amorphous HfO₂ with 6.7 OH/nm², (cyclopentadienyl)trimethoxohafnium adsorbed on a full inhibitor layer of butanethiol (bound by BuSH + OH* → C4H9S* + H2O; 3.3 per nm²), less one molecule per cell,, 1.19 nm² supercell / transition-state theory on ωB97M-V//r²SCAN+rVV10 (remark: not checked against measurements; one patch of a glass that a learned potential made; with estimated vibrations) / Arrhenius activation energy of molecular desorption (250 °C) 1.72 eV / log10 of the rate constant of molecular desorption in s⁻¹ (150 °C) 1.3 / log10 of the rate constant of molecular desorption in s⁻¹ (250 °C) 5.3 / log10 of the rate constant of molecular desorption in s⁻¹ (350 °C) 7.9
clean TiN(100) surface, tricarbonyl(trimethylenemethane)ruthenium adsorbed on a full inhibitor layer of 1,3-diisopropylimidazol-2-ylidene (bound by IiPr → C9H15N2* + ½ H2; 1.7 per nm²), 1.78 nm² supercell / transition-state theory on rev-vdW-DF2//r²SCAN+rVV10 (remark: not checked against measurements; its electronic state is in doubt; with estimated vibrations) / Arrhenius activation energy of molecular desorption (250 °C) 0.68 eV / log10 of the rate constant of molecular desorption in s⁻¹ (150 °C) 11.2 / log10 of the rate constant of molecular desorption in s⁻¹ (250 °C) 12.8
W (110), bare, tetrakis(dimethylamido)hafnium adsorbed on a full inhibitor layer of benzoic acid (bound by PhCOOH → C7H5O2* + ½ H2; 2.0 per nm²), 1.48 nm² supercell / transition-state theory on rev-vdW-DF2//r²SCAN+rVV10 (remark: not checked against measurements; with estimated vibrations) / Arrhenius activation energy of molecular desorption (250 °C) 0.65 eV / log10 of the rate constant of molecular desorption in s⁻¹ (150 °C) 11.4 / log10 of the rate constant of molecular desorption in s⁻¹ (250 °C) 12.9
methylated amorphous SiO2 (a model of SiOCH), with 2.8 Si-CH3 and 1.4 OH per nm², bis(cyclopentadienyl)nickel adsorbed, 1.45 nm² cell / transition-state theory on ωB97M-V//r²SCAN+rVV10 (remark: not checked against measurements; one patch of a glass that a learned potential made; the slab may have a lower form) / Arrhenius activation energy of molecular desorption (250 °C) 0.56 eV / log10 of the rate constant of molecular desorption in s⁻¹ (150 °C) 9.6 / log10 of the rate constant of molecular desorption in s⁻¹ (250 °C) 10.9 / log10 of the rate constant of molecular desorption in s⁻¹ (350 °C) 11.8 / log10 of the rate constant of molecular desorption in s⁻¹ (450 °C) 12.4